Within r2SCAN meta-GGA, an O atom (bonded to 2 In, 1 Ga and 1 Zn; 3.27 Å from the defect) at interstitial H (charge -1; as a hydroxyl; nearest metals Ga at 2.6 Å, Ga at 2.6 Å, Zn at 3.1 Å, Zn at 3.1 Å and Zn at 3.2 Å) in a-InGaZnO4 (cooling rate 3 K/ps) (remark: such values missed their lab check; a learned potential made the glass; metals trap two of the electrons, and in HSE06 such forms are almost never as stable as charge +1; includes a lasting rearrangement of the glass) is found to have an electric quadrupole coupling constant C_Q of the O-17 nucleus of 3.83 MHz and an electric field gradient asymmetry parameter of 0.39.